Computed values

- ErAs/Si(111) Schottky contact: DFT-r2SCAN interface energy 0.242 J/m²
- Mo/Cd$_{2}$SeTe(110) Schottky contact: DFT-r2SCAN interface energy 1.27 J/m²
- Tl/ZnS(001) Schottky contact: DFT-r2SCAN interface energy 0.265 J/m²
- TiGe$_{2}$/Si(001) Schottky contact: DFT-r2SCAN interface energy 1.01 J/m²
- VSi$_{2}$/SiGe(110) Schottky contact: DFT-r2SCAN interface energy 1.75 J/m²
- Zn/CdSe(10$\bar{1}$0) Schottky contact: DFT-r2SCAN interface energy 0.295 J/m²
- ZrSi2 on InGaAs2(001): DFT-r2SCAN interface energy -0.0235 J/m²
- RuO$_{2}$/ZnTe(001) Schottky contact: DFT-r2SCAN interface energy -0.472 J/m²
- NbSi$_{2}$/CdSe(000$\bar{1}$) Schottky contact: DFT-r2SCAN interface energy 1.52 J/m²
- Ag/BeTe(001) Schottky contact: DFT-r2SCAN interface energy 0.752 J/m²
- NbB$_{2}$/Si(001) Schottky contact: DFT-r2SCAN interface energy 1.61 J/m²
- interphase boundary between Ag and Ru: DFT-r2SCAN interface energy 1.35 J/m², work of separation 2.40 J/m²